DFT results

InAuIrHf (F-43m, no. 216) by HSE12s+SOC → N(E) within ~0.2 eV of E_F 0.435 states/eV per atom, average electron speed at the Fermi level 6.189 10⁵ m/s
Ba2Mg2As2O (I4/mmm) by HSE06 → Θ_D (elastic) 295.4 K
BeCaSe2 (Cm, no. 8) by PBEsol (remark: doubtful) → m_e* 0.65 m_0
NaLiZnPbSe4 (Pc) by vdW-DF3-opt2 → theoretical energy gap 0.63 eV